Calculated properties

According to r2SCAN+rVV10, the (120) surface of Be₃CdTe₄ in #31 has a specific surface energy of 0.5 J/m².
At the DFT-PBEsol level, Pt₂CoMo₃ in #51 shows a magnetic moment of 0.0 μ_B/atom.